First-principles data

[SevenNet-0 (machine-learned potential)] CoIr₂Nb (#40): minimum optical phonon frequency ω_min at the Γ point (imaginary modes negative) = 58.93 cm-1
[GGA-PBEsol] CdCs₂Si (#63): minimum optical phonon frequency ω_min at the Γ point (imaginary modes negative) = 33.43 cm-1
[MACE-MPA-0 (machine-learned potential)] CoNiPdPt (#10): minimum optical phonon frequency ω_min at the Γ point (imaginary modes negative) = 48.48 cm-1
[BEEF-vdW] BiPtS (#198): minimum optical phonon frequency ω_min at the Γ point (imaginary modes negative) = 52.56 cm-1